Computed values

## β-Si3N4(0001) surface with 6.0 OH groups and 6.0 NH groups per nm², etch step (*N)2(*NH)Si(OH) + HCl(g) → (*N)(*NH)SiCl(OH) + *NH (HCl breaking the Si-N back bond (to *N)), 1.50 nm² cell
RPBE//r²SCAN+rVV10 results
remark: r2SCAN+rVV10 missed its lab check on barriers; the surface is metastable, as it has a lower form
energy barrier from the adsorbed reactants to the transition state: 3.66 eV
TS energy relative to isolated reactants: 3.65 eV
reverse barrier from an intermediate: 2.98 eV

## gaseous CH2NMe2⁻, singlet, anion of: dimethylaminomethyl radical
ωB97X-D3(BJ) results
remark: the ion is at best metastable
Hirshfeld fragment charge q(CH2): -0.57 e
N Hirshfeld charge: -0.24 e
Hirshfeld charge per CH3 group: -0.09 e

## electron-induced heterolytic cleavage SiFI → SiF⁺ + I⁻ in the gas phase
PBE0-D3(BJ)//ωB97X-D3(BJ) results
remark: not checked against measurements
thermochemical onset at 0 K: 7.68 eV

## antipolar o-ZrO2 (001) film (Pbca, freestanding, 4 cation layers thick), indexed on a 10.1 × 5.3 × 5.1 Å cell, bare
r²SCAN+rVV10 results
remark: not checked against measurements; it may have no barrier to the lower form; only metastable; the k-mesh can miss a band edge
energy from the valence band maximum to the vacuum level (average of both surfaces): 6.98 eV
mean of the top- and bottom-surface EAs: 3.09 eV
computed electronic band gap (counting any surface states): 3.89 eV

## amorphous In-Ga-Zn oxide (In:Ga:Zn = 1:3:2), In atom (bonded to 6 O; to 5 O without the defect; 2.71 Å from the defect) at interstitial H (charge +1; as a hydroxyl; nearest metals Zn at 2.4 Å, Zn at 2.5 Å, In at 2.6 Å, Ga at 2.6 Å and In at 2.7 Å)
r2SCAN results
remark: such values missed their lab check, which had only other elements; a learned potential made the glass
quadrupole coupling constant C_Q of ¹¹⁵In: -305 MHz
EFG asymmetry parameter η: 0.86

## an extra Cu atom in hydrogenated amorphous silicon, with 10% H, charge +1, mean over cells
r2SCAN results
remark: a learned potential made the glass
total magnetic moment at the transition state of migration: 0 μ_B
d_min(Cu–X), X = any atom, migration saddle point: 2.09 Å
elastic strain energy of the glass network at the migration transition state: 0.12 eV

## S substituting for Ni at the Σ3 (111)[1-10] symmetric tilt grain boundary in NiAl with the CsCl structure, one solute atom per 0.57 nm²
r2SCAN results
remark: not checked against measurements
segregation energy at the most stable site, relative to a substitutional site in bulk NiAl (negative = favorable segregation): -1.56 eV

## amorphous In-Zn mixed oxide with a molar In-to-Zn ratio of 5:1, Zn atom (bonded to 5 O; 3.82 Å from the defect) at an O vacancy holding one H (charge +1; as H on metal; the missing O was bonded to 4 In; nearest metals In at 2.0 Å, In at 2.2 Å, In at 2.8 Å, In at 3.0 Å and In at 3.6 Å)
r2SCAN results
remark: such values missed their lab check; a learned potential made the glass
electric quadrupole interaction constant C_Q(⁶⁷Zn): 34.8 MHz
EFG asymmetry parameter η: 0.52

## amorphous InGaZnO4 with 6.9 OH groups/nm², surface In atom (bonded to 4 O, and to Cl of the adsorbate; 1.4 Å below the adsorbate-free surface's top heavy atom) beside intact adsorbed InCl3, coverage 0.86 per nm²
PBEsol ΔSCF on r²SCAN+rVV10 geometries results
remark: its lab check passed, but had no case like this; one small patch, and a learned potential made the glass; the surface is metastable, as it has a lower form; partly dissociated, with a bond stretched by over 18%; a bond of the surface opens
In 3d5/2 core-level shift with respect to the substrate line: 0.75 eV

## acid hydrolysis of the Nb–O bond in the Nb2O5 cluster model NbO(OH)2-ONbO(OH)2 by aqueous H3O⁺, 3 further explicit waters, etchant at 1 mol/L, hydrolysis
PBE0-D3(BJ)/SMD//B3LYP-D4 results
remark: this method missed its lab check; rough, as its top isn't a saddle; the metal has fewer neighbors than in many solids, so may react far more easily than its film; the metal may hold too few waters; ωB97M-V's barriers on metals are below measured ones; forms with a further bridge, which can be much lower, were left out
Gibbs free energy barrier at 25 °C (largest rise from the reactants or any preceding minimum): 44.2 kJ mol⁻¹
log10(k_Eyring/s⁻¹) per bond at 25 °C with 1 mol/L etchant: 5.0

## bond scission step MoONCl3* → MoOCl3* + N* on the Mo/N-terminated (001) facet of β-Mo2N
optB88-vdW//rev-vdW-DF2 results
remark: this method puts whole depositions too far uphill
reaction energy E_rxn, non-interacting separate adsorbates: -1.35 eV

## initially bare wurtzite ZnO(10-10), after replacing 6.0 O per nm² by 2 Cl each, reaction O(surface) + Cl2(g) → 2 Cl(surface) + 1/2 O2(g), 1.34 nm² cell
RPBE//r²SCAN+rVV10 results
remark: not checked against measurements
average ΔE of reaction over the coverage range from zero to the present coverage: -1.09 eV

## gas-phase protolysis WH2Cp2 + HCOOH → WH2(HCOO)Cp + CpH
r²SCAN-D4//ωB97X-D3(BJ) results
remark: the same calculation in ωB97M-V missed its lab check on transition metals' reaction enthalpies
reaction enthalpy ΔH_r (298 K): 131.6 kJ mol⁻¹

## bare Co(0001) surface, O atom (bonded to O, and to 2 Co of the surface) of intact adsorbed O2, coverage 1.19 per nm²
r²SCAN on r²SCAN+rVV10 geometries results
remark: at best metastable, as a reacted form is lower
net Bader charge of the oxygen atom in the ground state: -0.57 e
atoms-in-molecules (AIM) charge on O with the core vacancy present and its charge counted: -0.44 e
ground-state local spin moment of O: 0.16 μ_B
local spin moment of O in the presence of the core hole: 0.02 μ_B
number of electrons gained by the adsorbate on core-hole formation from Bader analysis, which overestimates the charge transfer: 0.81

## cassiterite (tin dioxide), substitutional Al on the Sn site paired with an O vacancy (AlSn–VO), charge +2, spin 1/2, about Cs symmetry, nucleus: O with 1 Al at 1.91 Å and 2 Sn at 2.12 to 2.13 Å, 2.63 Å from the atom with the most spin, mean of 2 alike
r²SCAN on HSE06 geometries results
¹⁷O C_Q: 4.94 MHz
Voronoi spin population of the atom: 0.083 electrons

## amorphous GeO2 network, reaction Ge-O + HF → Ge-F + H-O of one molecule with one Ge-O bond, at one 1.77 Å bond picked for a low product, with the attacked Ge bonded to 4 O, and the leaving O to 2 Ge at an angle of 114° to the bond
PBE0-D3(BJ) on r²SCAN+rVV10 geometries results
remark: the same calculation in r2SCAN+rVV10 missed its lab check on reaction energies; a learned potential made the glass
energy change on reaction, starting from the free gas and the gas-free glass (negative when favoured): -0.83 eV

## Hf(NH2)* → Hf* + NH2* on the Hf/N-terminated HfN(100) surface
RPBE//rev-vdW-DF2 results
remark: this method puts whole depositions too far uphill; the program warned about an electronic state
reaction energy E_rxn, non-interacting separate adsorbates: 1.02 eV

## amorphous SiO2 with 4.1 OH per nm², reaction O-H* + MoCp2H2 → O-MoH(C5H5)2* + H2 (MoCp2H2 = bis(cyclopentadienyl)dihydridomolybdenum), 1.45 nm² cell
r²SCAN+rVV10 results
remark: one patch of a glass that a learned potential made; the reference surface relaxed to a lower form; the slab has a lower form; the surface rearranged as it relaxed
bond distance of the new Mo-O bond in the final state: 2.18 Å

## amorphous Al2O3 with 7.2 F per nm², C atom (bonded to O and 2 C; one of 2 alike) of intact adsorbed acetylacetone (enol), coverage 0.90 per nm²
HSE06 ΔSCF on r²SCAN+rVV10 geometries results
remark: not checked against measurements; one small patch, and a learned potential made the glass; the surface is metastable, as it has a lower form; less sure, as electrons probably drifted into a level that the hole pulls down
C 1s XPS chemical shift with respect to the C atom of gaseous acetylacetone that is bonded to O and 2 C and lies 1.25, 1.43 and 1.50 Å from its non-hydrogen neighbours: 1.10 eV

## wz-CoO(0001) with 5.7 bridging OH nm⁻², as a model of the native oxide on cobalt, reaction [C2H3O2]* + MoO2Cl2 → Cl* + [C2H3O2]MoO2Cl* at a full inhibitor layer of acetic acid (bound by AcOH + OH* → C2H3O2* + H2O; 5.7 per nm²), 1.40 nm² cell
HSE06-D3(BJ)//r²SCAN+rVV10 results
remark: not checked against measurements; in the adsorbed product the ligand only bridges to the surface
reaction energy to the adsorbed products, relative to the separated reactants: -0.92 eV

## CH3C(CH2)CH2 on the mixed aluminum/rhodium-terminated RhAl (110) surface
rev-vdW-DF2 results
remark: this method missed its lab check
formation energy (reference species: CH4(g), H2(g)): 2.75 eV

## near-interface W_In plus H in an a-Al2O3/a-In3GaZn2O8 stack, 0.3 Å into the amorphous In3GaZn2O8 from interface 1
TASK results
remark: one site in one model; a metastable level in HSE06; the glass itself may hold the carrier; the same calculation in HSE06 missed its lab check
(+4/+3) charge transition level above the VBM of amorphous In3GaZn2O8: 1.89 eV
(+3/+2) charge transition level above the VBM of amorphous In3GaZn2O8: 0.87 eV

## reactant complex of the gas-phase abstraction Pt(CH3)3Cp + OH → Pt(CH2)(CH3)2Cp + H2O, doublet
PW6B95-D3(BJ)//ωB97X-D3(BJ) results
remark: not checked against measurements
ΔH(298 K) relative to separated reactants: -18.8 kJ mol⁻¹

## GaN:Ge (P6₃mc) with [Ge] = 9.2×10²⁰ cm⁻³ (2.08% of N sites), periodic array of neutral dopants, at the undoped r2SCAN lattice, no spin-orbit coupling
TASK on r²SCAN geometries results
remark: not checked against measurements; the valence band edge is ill-defined
computed mean energy of the minority-spin Ge p level in the gap (above the valence band edge): 1.06 eV
computed bottom of the minority-spin Ge p level in the gap (above the valence band edge): 0.83 eV
computed top of the minority-spin Ge p level in the gap (above the valence band edge): 1.22 eV
filling of the minority-spin Ge p level in the gap: 67 %
share on Ge of the minority-spin Ge p level in the gap: 30 %

## 4H-silicon carbide, substitutional As on the Si site paired with the H interstitial (As_Si–H_i), 4H polytype, charge +1, spin 1/2, on the quasi-cubic site of Si, about Cs symmetry, nucleus: Si with 4 C at 1.87 Å and 1 H at 1.94 Å, 3.26 Å from the atom with the most spin
PBEsol on HSE06 geometries results
remark: this charge is never the stable one; the isotropic part lacks core polarization
isotropic HFCC of ²⁹Si: -42.3 MHz
axial spin-dipolar term b of the ²⁹Si A-tensor (A∥ = a_iso + 2b): -2.58 MHz

## the reaction cyclo[CH(SiCl3)CHCHCHCH]* → cyclo[CH(SiCl2)CHCHCHCH]* + Cl* on C54-TiSi2(111)
non-spin-polarized r²SCAN+rVV10//rev-vdW-DF2 results
remark: the same calculation in rev-vdW-DF2 missed its lab check; these minima needn't be the lowest
ΔE‡_fwd relative to the local minimum adjoining the TS on the reactant side: 0.998 eV
E_TS − E(local minimum just after the TS): 1.074 eV

## gas-phase fragmentation of ZrFCl⁺ to F⁺ and neutral ZrCl
ωB97M-V//ωB97X-D3(BJ) results
remark: not checked against measurements; a ground state's spin is unsure
fragmentation energy at 0 K: 17.11 eV

## a shorted capacitor of wurtzite Al0.67Sc0.33N (0001) between Pd(111) electrodes, 8 cation planes thick, ordered alloy with zigzag chains of the rarer cation, fcc Pd strained to fit the film, abrupt single-domain model
TASK on r²SCAN+rVV10 geometries results
remark: the same calculation in HSE06 missed its lab check
n-type Schottky barrier with polarisation pointing away from the interface: 2.54 eV
n-type SBH (polarization into the interface): 2.22 eV
hole SBH at the interface on the tail side of the polarization vector: 1.33 eV
p-type SBH (polarization into the interface): 1.65 eV

## the reaction CH3CH2CH2N(CH3)CH3* → CH3CHCH2N(CH3)CH3* + H* on Ni/Si-terminated NiSi(111)
harmonic transition-state theory on optB88-vdW//rev-vdW-DF2 results
remark: the same calculation in rev-vdW-DF2 missed its lab check on barriers
log10(k_f/s⁻¹) at 200 °C: -0.6
log10(k_f/s⁻¹) at 300 °C: 1.6
log10(k_f/s⁻¹) at 400 °C: 3.2
base-10 logarithm of the per-site reverse rate constant in s⁻¹ at 300 °C and unit coverages: -3.2
base-10 logarithm of the reactive sticking coefficient at 300 °C: -4.1

## β-gallium(III) oxide [C2/m], substitutional Si on the Ga site paired with a Ga vacancy (SiGa–VGa), charge -1, spin 1/2, on the Ga site with 4 O at a mean 1.84 Å and the Ga site with 4 O at a mean 1.84 Å, about Cs symmetry, nucleus: O with 3 Ga at 2.01 to 2.07 Å, with the most spin
r²SCAN on HSE06 geometries results
remark: this charge is never the stable one; in a test radical the isotropic part was over 25% off the all-electron value
isotropic ¹⁷O HFCC: -96.1 MHz
anisotropic ¹⁷O hyperfine coupling constant b (A∥ = a + 2b): -118 MHz

## Si(111) with one Cl bonded to every outermost Si atom, etch step Cl(g) → Cl (on the site's own Si), with the surface's Si-Si and Si-Si (the named bond) parted (the first reaction of Cl• near the Si-Si back bond of (*Si)2SiCl2; once the site has reacted with 1 Cl2), 1.15 nm² cell
r²SCAN+rVV10 results
remark: an adsorbed atom starts beneath the surface; includes the strain of a crowded layer; its electronic state is in doubt; without the halogen atom's spin-orbit coupling
reaction ZPE change, ΔZPE_rxn (product minus separated reactants): 0.00 eV

## amorphous InGaZnO_x (In/Ga/Zn molar ratio 1/4/1), O atom (bonded to 1 In, 1 Ga and 1 Zn; 3.22 Å from the defect) at an O vacancy (charge 0; the missing O was bonded to 3 Ga; nearest metals Ga at 1.6 Å, Ga at 1.7 Å, Ga at 2.4 Å, Ga at 2.8 Å and Ga at 3.2 Å)
r2SCAN results
remark: not checked against measurements; a learned potential made the glass; with the core hole its sign may differ
ΔE_B(O 1s, initial state) with respect to the pristine-film O average: -0.27 eV
initial-state O 1s core-level shift (CLS) from the same atom's binding energy in the pristine structure: 0.04 eV